1. CH$_{3}$CH(CH$_{3}$)CH$_{3}$ adsorbed on the Al/Ru termination of RuAl(110): rev-vdW-DF2 (remark: this method missed its lab check on binding energies) harmonic free energy of adsorption at 10 Pa (200 °C) 0.53 eV, harmonic free energy of adsorption at 10 Pa (300 °C) 0.75 eV, harmonic free energy of adsorption at 10 Pa (400 °C) 0.98 eV
2. CH3CHCHN(CH3)CH3 adsorbed on Al-terminated Ni2Al3(10-11): RPBE//rev-vdW-DF2 (remark: the same calculation in rev-vdW-DF2 missed its lab check on binding energies) harmonic free energy of adsorption at 10 Pa (200 °C) 0.57 eV, harmonic free energy of adsorption at 10 Pa (300 °C) 0.88 eV, harmonic free energy of adsorption at 10 Pa (400 °C) 1.19 eV